1. Cs2BaGe2Te4 (space group C2/m, No. 12): r2SCAN volume 41 Å³/atom
2. ZrIr2Au (space group P4/mmm, No. 123), -1% uniaxial strain along [001]: PET-OMAD-S (machine-learned potential) volume 16 Å³/atom
3. TiCoSi (space group P-62m, No. 189), +0.75% shear strain between [11-20] and [0001]: PET-OMat-S (machine-learned potential) energy relative to the unstrained cell 0.271 meV/atom, shear stress 0.901 GPa
4. CrIBr2 (space group C2, No. 5), spins alternating (100) planes: r2SCAN+rVV10 largest spin moment on one atom 2.971 μB, energy relative to the ferromagnetic start 16.52 meV per Cr atom